Within HSE06 ΔSCF on r2SCAN+rVV10 geometries, a surface Hf atom (bonded to 6 O, and to O of the adsorbate; 3.2 Å below the adsorbate-free surface's top heavy atom) beside intact adsorbed HCOOH on am-HfO2 with a surface OH concentration of 6.7 per nm² (coverage 0.84 per nm²) (remark: its lab check passed, but had no case like this; one small patch, and a learned potential made the glass; its calibration, in a metal, may not carry over; at best metastable, as a reacted form is lower; less sure for a transition metal in a compound) is found to have a Hf 4f7/2 core-electron binding energy (CEBE) from the adsorbate-free substrate's vacuum level on a scale anchored to one measured line of 20.92 eV.